First-principles data

1. CuGaSTe [I212121, no. 24]: DFT (LDA) (remark: doubtful: the gap is so narrow that the bands may be inverted) electron effective mass 0.06 electron masses
2. BaFeSeO6 [P312], on the lattice of BaFeTeO6: DFT (r2SCAN) (remark: doubtful) largest spin moment on one atom 1.855 μB
3. CrB-type VB [Cmcm], +2.4% biaxial strain in the (100) plane, other dimensions held: hybrid DFT (HSE06) computed band gap 0.00 eV; vs measured: unstrained VB (Cmcm): band gap = 0 eV (metallic, no gap)
4. HgBeZn2S2Se2 [P2, no. 3], +4.5% shear strain between [001] and [010]: DFT (PBEsol) energy relative to the unstrained cell 5.130 meV/atom, shear stress 1.768 GPa
5. Ti-Nb-Ir compound Ti3Nb3Ir2 [R32, no. 155]: DFT (PBEsol) elastic constant C44 100.3 GPa, Poisson's ratio (Hill average) 0.325, longitudinal speed of sound in a polycrystal 5.563 km/s, transverse speed of sound in a polycrystal 2.833 km/s, elastic Debye temperature 375.9 K
6. scandium aluminum nitride Sc3Al2N5 [R-3m, no. 166]: PET-OMAD-S (machine-learned potential) formation energy -1.75 eV per atom
7. LaLuAg2Cu2Zn6 [Imm2, no. 44], +1.6% biaxial strain in the (010) plane: DFT (r2SCAN) lowest optical phonon at the zone centre (negative if imaginary) 48.88 cm⁻¹
8. aluminum antimonate (AlSbO4) [P21, no. 4]: PBEsol+D3(BJ) (remark: doubtful: it includes the strain energy of another functional's geometry) formation energy -1.86 eV per atom
9. NbSeS4 [C2/c, no. 15]: r²SCAN+D3(BJ) (remark: doubtful: the cell and its end members may not have kept one structure) energy of mixing from SeS2 and NbS2 in the C2 structure 125.2 meV/atom
10. lanthanum scandium sulfide LaScS3 [Cmcm, no. 63]: DFT (r2SCAN) computed smallest direct gap 1.331 eV
11. rock-salt PbSe [Fm-3m], +1% biaxial strain in the (110) plane, other dimensions held: r²SCAN+rVV10 mean distance to the nearest neighbour 3.085 Å, shortest distance from Pb to its first shell of neighbours 3.085 Å, longest distance from Pb to its first shell of neighbours 3.101 Å
12. Ga4P2AsSb [P3m1, no. 156], -1% uniaxial strain along [1-100]: GFN1-xTB (tight binding) lowest optical phonon at the zone centre (negative if imaginary) 30.59 cm⁻¹